Formula & Symmetry & Case & Method & Remark & Result \\
\hline
MoAg & Cmmm, #65 & +2.4% biaxial strain in the (010) plane & PBEsol & - & atomic volume 16 Å³/atom \\
CrTi$_{2}$VC$_{4}$ & C2/m, #12 & - & MACE-MPA-0 (machine-learned potential) & - & bulk modulus K 289 GPa \\
BiAlO$_{3}$ & R3m, #160 & +1.5% biaxial strain in the (0001) plane & revPBE & - & m$_{h}$* (harmonic average over directions) 1.402 m₀ \\
Ga$_{5}$AlP$_{4}$As$_{2}$ & Cm, #8 & -3% biaxial strain in the (100) plane & r2SCAN & - & theoretical bandgap energy 1.4 eV \\
CdSnSe2 & P-6m2 & at 1.5 GPa & rVV10 & - & density of states within about 0.2 eV of the Fermi energy 0.393 states/eV per atom \\
SnSi$_{5}$Ge$_{6}$ & C2, #5 & - & PBEsol & - & lowest zone-center optical phonon frequency (negative if imaginary) 71.78 cm^-1 \\
Sn$_{2}$GeSi$_{5}$ & Cm, #8 & - & PW91 & - & formation enthalpy 0.2 eV atom⁻¹ \\
LaCr2Cu4 & I4/mcm & - & PBE & - & lattice parameter a 7.795 Å; lattice constant c 7.757 Å \\
PbSrF4 & R-3m & - & optB88-vdW & - & elastic-constant Debye temperature T$_{D}$ 265.8 K \\
InGaSSe & P$\bar{3}$m1, #164 & - & PBE+D3(BJ) & - & atomic volume 25 Å³/atom \\
Ga$_{3}$InO$_{6}$ & Cm, #8 & - & PBEsol & - & formation enthalpy -1.9 eV atom⁻¹ \\
SrZrO$_{3}$ & P4/mbm, #127 & - & SevenNet-l3i5 (machine-learned potential) & - & ΔE (vs. Pm$\bar{3}$m phase) -35.49 meV atom⁻¹ \\
W$_{7}$Mo & Pm$\bar{3}$, #200 & - & PET-MAD-S 1.6 (machine-learned potential) & - & atomic volume 16 Å³/atom \\
GeSi5C6 & P31m & +1% biaxial strain in the (10-10) plane & LDA & - & m$_{h}$* (harmonic average over directions) 0.685 m₀; strain energy E$_{s}$ 3.610 meV atom⁻¹; average in-plane stress (tensile positive) 5.532 GPa \\
Li$_{2}$AuPtCd$_{4}$ & R3m, #160 & - & PET-OMAD-S (machine-learned potential) & - & Voigt–Reuss–Hill shear modulus 18.16 GPa; Young's modulus (Voigt–Reuss–Hill average) 50.03 GPa; elastic tensor component C$_{11}$ 125.7 GPa; elastic tensor component C$_{12}$ 54.56 GPa; elastic tensor component C$_{13}$ 26.97 GPa; elastic tensor component C$_{33}$ 142.9 GPa \\
Cd$_{4}$S$_{3}$Te & P3m1, #156 & -3.6% biaxial strain in the (0001) plane & r2SCAN & without LO-TO splitting & top zone-centre optical mode 305 cm^-1 \\